| Crystal | Symmetry | System | Theory | DOS near EF (about ±0.2 eV) [states/eV per atom] |
|---|---|---|---|---|
| ReTiS2Se2 | P3m1 | at 1.5 GPa | SCAN | 0.714 |
| Ga3AlPSb3 | P3m1 | - | DFT (r2SCAN) | 0.041 |
| In2Ag3Au | P-6m2 | - | DFT (PBE) | 0.227 |
| LaPd2As2 | I4/mmm | - | DFT (r2SCAN) | 0.308 |